Calculated properties

r²SCAN+rVV10 with HSE06 band edges gives I4/mmm NbGa3(101) on P4/nmm LaOF(101) (remark: this method failed a lab check: a barrier's change between two metals on one substrate) an electron barrier of 2.78 eV and a hole barrier of 3.62 eV.
r²SCAN with HSE06 band edges gives NiSi2 deposited on diamond (111) (remark: this method failed its lab check) an electron barrier of 4.22 eV and a hole barrier of 1.08 eV.
r²SCAN+rVV10 with HSE06 band edges gives the monoclinic TaSb2 (001)/monoclinic As2S3 (010) interface (remark: this method failed a lab check: a barrier's change between two metals on one substrate) an electron barrier of 1.33 eV and a hole barrier of 1.38 eV.
r²SCAN with HSE06 band edges predicts that Zn deposited on Ge (111) has an electron barrier of 0.68 eV and a hole barrier of -0.03 eV.